Simulation summary

1. Al3GaN4 [Pm-3m, #221], substitutional carbon impurity at the nitrogen site (C_{N}) (next to 6 Al), 1 in every 16 substituted: DFT (r2SCAN) (remark: doubtful) total spin moment m_s of the cell 0.344 μB, maximum atom-resolved spin moment 0.069 μB
2. CoRuPt2Ni4Si8 [Cm, #8]: DFT-PBEsol V/N 12.8 Å³ per atom
3. rutile HfO2: DFT (r2SCAN) a-axis lattice constant 4.816 angstrom, unit cell dimension c 3.206 angstrom, crystal density 9.398 g/cm^3, mean nearest-neighbour distance 2.078 angstrom, mean separation ⟨d⟩ between hafnium and its 6 closest neighbors 2.080 angstrom; vs experiment: HfO2 (tetragonal, P42/nmc): density 10 g/cm³
4. HfSn3O8 [P-42m]: DFT-PBE ΔE_f -1.99 eV/atom
5. ZnCdHg2S3Se [Pmm2, #25]: PET-MAD-S 1.6 (machine-learned potential) bulk modulus B_0 57 GPa
6. MgCd5S3Te3 [Pm, #6]: MACE-MPA-0 (machine-learned potential) ΔE_f -0.65 eV/atom
7. AuCu3Sn4 [P-3m1], (10-10) surface, 7.2 Å film: DFT-PBEsol E_surf 0.91 J/m2
8. SnGeS4 [I4_1/a, #88]: r2SCAN+D3(BJ) V/N 24.1 Å³ per atom
9. Ga3PAsSb [Imm2], (010) surface, 8.1 Å film: WC CBM depth below vacuum 3.96 eV
10. Li2HfN2 [P-3m1, #164], (10-11) face, 10.0 Å thin film: PBE0@PBE calculated E_gap 3.00 eV
11. Ti4Co4SbAs3 [P-43m, #215], substitutional niobium impurity at the titanium site (Nb_{Ti}) (site 1 of 2), 1 in every 8 substituted: MACE-MPA-0 (machine-learned potential) energy of substitution 1.00 eV
12. In3Ga3AsP5 [Cm, #8]: MACE-MPA-0 (machine-learned potential) ΔE_f -0.28 eV/atom
13. NaMnSb [P4/nmm]: DFT (LDA) (remark: not the ground state) D(E) averaged from about 0.2 eV below to about 0.2 eV above E_F 0.736 states/eV per atom, spin polarization near E_F -21.45 %, maximum atom-resolved spin moment 3.544 μB; vs experiment: ordered moment 4.08 μB (PbFCl type, for Mn, extrapolated to 0 K)
14. GaAlBi2 [P3m1], (11-20) surface, 8.9 Å film: SevenNet-l3i5 (machine-learned potential) E_surf 0.31 J/m2
15. Hf2Ti2CN3 [R-3m, #166], (11-20) face, 4.7 Å thin film: DFT-PBE mean nearest-neighbour distance 2.129 angstrom, film thickness (nucleus to nucleus) 3.098 angstrom, separation of the closest pair of atoms 2.057 angstrom
16. Si5C3Sn2 [Cm, #8]: PET-OMat-S (machine-learned potential) arithmetic mean of the Voigt and Reuss shear moduli 45.20 GPa, VRH-averaged elastic modulus E 116.1 GPa, frequency of the highest optical mode at Γ in the computed cell 950.6 cm-1, Poisson's ratio (Hill) 0.285, polycrystalline longitudinal elastic wave velocity v_l 5.975 km s⁻¹, transverse elastic wave velocity in the polycrystal 3.278 km s⁻¹
17. Sr3AsBr3 [Pm-3m, #221]: DFT-PBEsol calculated E_gap 1.38 eV
18. M'-YTaO4, (010) face, 16.3 Å thin film: DFT-PBEsol mean nearest-neighbour distance 1.965 angstrom, film thickness (nucleus to nucleus) 15.43 angstrom, separation of the closest pair of atoms 1.845 angstrom
19. wurtzite AlSb [P6_3mc, #186]: PET-MAD-S 1.6 (machine-learned potential) ΔE_f -0.26 eV/atom; vs experiment: AlSb (F-43m): formation enthalpy -50.4 kJ/mol (298 K)
20. PdSeS [P2_1/c, #14], neutral vacancy on the sulfur sublattice (V_{S}), 24-atom supercell: DFT (LDA) calculated energy gap between occupied and unoccupied states 0.000 eV
21. CoAgCu2 [P-6m2, #187], (11-20) face, 5.2 Å thin film: DFT (r2SCAN) D(E) averaged from about 0.2 eV below to about 0.2 eV above E_F 0.428 states/eV per atom, maximum atom-resolved spin moment 2.023 μB
22. Cd3SSe2 [Cm], neutral Cd vacancy (site 6 of 6), 36-atom cell, from the pure elements: r2SCAN+D4 (remark: doubtful: it includes the strain energy of another functional's geometry) formation enthalpy 4.20 eV
23. GaNbSi2 [P2_1, #4]: DFT-PBE (remark: doubtful: it includes the strain energy of another functional's geometry) ΔE_f -0.11 eV/atom
24. Zn2SSe [R3m, #160], (11-20) face, 4.0 Å thin film: DFT-PBE E_surf 0.26 J/m2